{"compound": "GeSb4Se7", "space_group": "P-3m1", "method": "vdW-DF2", "computed smallest direct gap [eV]": 0.263}